Crystal; Space group; System; Functional; Result
hexagonal N3Ta2W; P-6m2, No. 187; neutral W-site vacancy (V_{W}), 24-atom cell, μi = μi(pure element); SevenNet-l3i5 (machine-learned potential); formation energy -0.1 eV
La2GaAl2Ge; P-6m2; (11-20) surface, 4.3 Å film; r²SCAN+SOC; work function 3.6 eV